formula  system  method  remark  site-projected s spin magnetisation (PAW sphere) [electrons]  on-site p spin magnetisation within the PAW radius [electrons]  on-site d spin population (PAW sphere) [electrons]
non-crystalline InGaZnO<sub>4</sub> formed by cooling at 270 kelvin per picosecond  In atom (neighbours O at 2.06, 2.10, 2.15, 2.19 and 2.21 Å; nearest metal Ga at 2.99 Å; 2.48 Å from the defect) at an O vacancy (charge +1; the missing O was bonded to 1 In, 1 Ga and 1 Zn; nearest metals Zn at 1.7 Å, Ga at 2.1 Å, In at 2.5 Å, Ga at 3.2 Å and Ga at 3.5 Å)  HSE06 on r2SCAN geometries  a learned potential made the glass; this form is never the stable one in HSE06  0.003  0.006  0.006